Simulation summary

Pt5ZrMg4 (#123); r2SCAN; shear modulus G: 54.0 GPa; E-modulus: 143 GPa; Poisson's ratio: 0.32; D_calc: 12.1 g/cm³; inverse volume compressibility: 136 GPa; universal elastic anisotropy (A_U): 1.9